DFT results

With DFT (r2SCAN), we obtain for HfPdCu$_2$ (#59) a mass density of 11.72 g/cm3, an E$_{hull}$ (compound itself excluded from the hull) of 50 meV per atom, an energy of cohesion of 4.97 eV atom⁻¹ and a DOS(E$_F$) of 0.42 per eV per atom. Calculations on Ta$_2$S$_3$ (#11) with r²SCAN+rVV10 yield a net magnetization of 0.0 Bohr magnetons per atom. With RPBE, we obtain for the TiW$_3$ (001) surface (#71) a RPBE E$_{ads}$(H$_2$O, molecular) of -0.30 eV. Calculations on Ta$_2$Pd$_3$ (#139) with DFT (r2SCAN) yield a shear modulus of 73 GPa and an elastic modulus (E) of 195 GPa. With rev-vdW-DF2, we obtain for Ni$_2$MnTe$_3$ (#194) a mass density of 7.90 g/cm3, an E$_{hull}$ (compound itself excluded from the hull) of 78 meV per atom and a DOS(E$_F$) of 0.73 per eV per atom. Calculations on Sr$_2$AlGe$_3$ (#62) with DFT (r2SCAN) yield a mass density of 4.53 g/cm3, an E$_{hull}$ (compound itself excluded from the hull) of 6 meV per atom, an energy of cohesion of 3.72 eV atom⁻¹ and a DOS(E$_F$) of 0.21 per eV per atom. With hybrid DFT (HSE06), we obtain for K$_3$SbS$_3$ (#198) a theoretical bandgap energy of 3.5 eV. With r²SCAN+U, we obtain for Cu$_2$CoO$_3$ (#59) an incompressibility of 114 GPa.